Task: estimate the rev-vdW-DF2 result for the (001) surface plane of BaPtAl₂ [Cmcm] (14.6 Å thin film) (remark: doubtful: it includes the strain energy of another functional's geometry).
Answer: surface energy per unit area 1.10 J/m²

Task: estimate the optPBE-vdW result for the (100) surface plane of Pu₂Ni₂Sn [P4/mbm] (7.0 Å thin film) (remark: not the ground state; doubtful: it includes the strain energy of another functional's geometry).
Answer: surface energy per unit area 1.37 J/m²

Q: What does r2SCAN+SOC give for the (11-20) surface plane of La₂AgIn₃ [P3m1] (7.3 Å thin film) (remark: doubtful: it includes the strain energy of another functional's geometry)?
A: The surface energy per unit area is 1.01 J/m².

Task: estimate the SevenNet-l3i5 (machine-learned potential) result for the (100) surface plane of ScMnSi [P4/nmm] (5.6 Å thin film).
Answer: surface energy per unit area 1.93 J/m²

Task: estimate the EAM (force field) result for the (100) surface plane of Ti₃Ta [Imm2] (5.6 Å thin film).
Answer: surface energy per unit area 1.67 J/m²

Q: What does PBEsol give for the (001) surface of HfTaGe [I4/mmm] (14.6 Å film)?
A: The surface energy per unit area is 1.96 J/m².

Q: What does vdW-DF2 give for the (110) surface of Mg4Cu5Zn [P4/mmm] (4.4 Å film) (remark: doubtful: it includes the strain energy of another functional's geometry)?
A: The surface energy per unit area is 0.87 J/m².

Q: What does LDA give for the (110) surface plane of Mg₂La₃Ag [P4/mmm] (11.0 Å thin film) (remark: doubtful: it includes the strain energy of another functional's geometry)?
A: The surface energy per unit area is 0.93 J/m².

Task: estimate the HSE06 result for the (100) surface plane of ZrTiSi₄ [Pmma] (5.4 Å thin film) (remark: doubtful: it includes the strain energy of another functional's geometry).
Answer: surface energy per unit area 1.82 J/m²

Task: estimate the HSE06 result for the (11-20) surface plane of SrPtAs [P-6m2] (8.5 Å thin film) (remark: doubtful: it includes the strain energy of another functional's geometry).
Answer: surface energy per unit area 0.96 J/m²

Q: What does HSEsol+SOC give for the (100) surface of CsRbBr2F2 [I4mm] (4.2 Å film) (remark: doubtful: it includes the strain energy of another functional's geometry)?
A: The surface energy per unit area is 0.18 J/m².

Q: What does PBEsol give for the (110) surface of Hf2TaNi [P4/mmm] (13.2 Å film)?
A: The surface energy per unit area is 2.05 J/m².

Task: estimate the r2SCAN+D3(BJ)-ATM result for the (110) surface of Ba4PtAg2 [C2/m] (4.5 Å film).
Answer: surface energy per unit area 0.61 J/m²

Q: What does PBEsol give for the (001) surface plane of Ti₂Sn [I4/mmm] (4.5 Å thin film)?
A: The surface energy per unit area is 2.57 J/m².

Q: What does r2SCAN give for the (110) surface plane of half-Heusler ScNiBi (10.9 Å thin film)?
A: The surface energy per unit area is 1.29 J/m².

Task: estimate the r2SCAN+SOC result for the (10-10) surface plane of In₃Sb₂ [P-3m1] (17.0 Å thin film).
Answer: surface energy per unit area 0.35 J/m²

Q: What does r2SCAN give for the (10-10) surface of PdNiF6 [R-3] (7.1 Å film)?
A: The surface energy per unit area is 1.18 J/m².

Task: estimate the HISS result for the (10-10) surface of LaNiIn [P-62m] (19.2 Å film) (remark: doubtful: it includes the strain energy of another functional's geometry).
Answer: surface energy per unit area 1.15 J/m²

Q: What does r2SCAN+rVV10 give for the (010) surface plane of CoPS [Pmn2₁] (4.4 Å thin film)?
A: The surface energy per unit area is 1.86 J/m².

Q: What does r2SCAN give for the (100) surface of Ba8Au2P [C2/m] (6.6 Å film) (remark: doubtful: it includes the strain energy of another functional's geometry)?
A: The surface energy per unit area is 0.35 J/m².

Q: What does LDA give for the (101) surface plane of α-TeO₂ (4.1 Å thin film) (remark: doubtful: it includes the strain energy of another functional's geometry)?
A: The surface energy per unit area is 0.42 J/m².

Q: What does mBEEF give for the (100) surface plane of SrS₃ [P-42₁m] (6.7 Å thin film) (remark: doubtful: it includes the strain energy of another functional's geometry)?
A: The surface energy per unit area is 0.25 J/m².

Task: estimate the r2SCAN+D3(BJ) result for the (11-20) surface plane of Y₄RuCu₂Zn [R-3m] (7.3 Å thin film) (remark: doubtful: it includes the strain energy of another functional's geometry).
Answer: surface energy per unit area 1.45 J/m²

Task: estimate the r2SCAN+rVV10 result for the (100) surface of Cd4HgS4Te [Imm2] (4.2 Å film) (remark: doubtful: it includes the strain energy of another functional's geometry).
Answer: surface energy per unit area 0.40 J/m²